compound  symmetry  system  functional  remark  result
MgPtNiAl  F-43m  (110) surface, 4.3 Å film  r²SCAN+rVV10  doubtful  DOS near EF (about ±0.2 eV) 0.532 states/eV per atom
Cu8Al  -  (100) film, about 8 Å thick ({110} on the underlying cubic axes), with Co for the outermost Cu  DFT-r2SCAN  -  magnetization M 0.6 μ_B/atom
CoNi₅Al₉  R3  -  BEEF-vdW  -  cell volume per atom 14 Å³/atom
BaAu2GaGe  I-4m2  -  PBEsol+D3  doubtful: it includes the strain energy of another functional's geometry  enthalpy of formation -0.5 eV per atom
Pb₃SnSSe₃  R3m  neutral vacant Pb site (Va_Pb) (site 2 of 3), 32-atom cell  DFT-r2SCAN  -  average outward relaxation of the first-neighbor shell around the defect 0.133 Å; maximum host-atom displacement Δr_max 0.274 Å
Sc₂GaAl₂N₅  Imm2  neutral Ga self-interstitial (Gaᵢ), 50-atom cell, from the pure elements  r²SCAN+D3(BJ)  -  E_form 6.6 eV
La2Ni2Ga  C2/c  In substituting for Ga, 1 in 6  DFT-PBEsol  -  DOS near EF (about ±0.4 eV) 0.759 states/eV per atom
RbAgZnSe₂  C2/m  Pb substitutional on Ag (Pb_Ag), 1 in 6  DFT-PBEsol  -  energy of substitution 0.8 eV
WCr  Pm3̄m  -  rVV10  -  DOS near EF (about ±0.4 eV) 0.553 states/eV per atom
SrCu₇O₁₂  Im3̄  Fe substitutional on Cu (Fe_Cu) (4-fold site), 1 in 14  HISS  -  total magnetization of the cell 11 μB; maximum local spin moment 3.549 μB
MgRuO₄  P2/c  -  AM05  -  cell volume per atom 11 Å³/atom
MnFe₈  I4/mmm  (100) surface, 8.4 Å film  DFT-HSE06  -  DOS near EF (about ±0.2 eV) 0.424 states/eV per atom; degree of spin polarisation around EF -48.71 %; maximum local spin moment 3.345 μB
Sr₃ZrAl₂O₉  P3̄m1  neutral vacant Al site (Va_Al), 45-atom cell  TM  -  DOS near EF (about ±0.4 eV) 0.703 states/eV per atom
WO₃  P4̄2₁m  Zn substitutional on W (Zn_W), 1 in 8  DD-RSH-CAM  -  theoretical energy separation between the highest filled and lowest empty states 1.629 eV; total magnetization of the cell 2 μB; maximum local spin moment 1.271 μB
Mg4Hg4SeSTe6  Cm  -  optB88-vdW  doubtful: it includes the strain energy of another functional's geometry  excess enthalpy over a mechanical mixture of P3m1 Mg₂Hg₂STe₃ and P3m1 Mg₂Hg₂SeTe₃ -0.498 meV/atom
TaW₃  Immm  (010) surface, 9.0 Å film  HISS  -  DOS near EF (about ±0.2 eV) 0.503 states/eV per atom